We ran DFT-PBEsol on Cr at the Σ13 symmetric tilt grain boundary of bcc Mo with boundary plane (510) and tilt axis [001] (one solute atom per 0.76 nm²) (remark: only its sign in r2SCAN was checked against measurements) and found that its Rice-Wang ΔW$_{sep}$ per solute, most favorable free-surface site on either side of the fracture (< 0 embrittling) is 0.23 eV.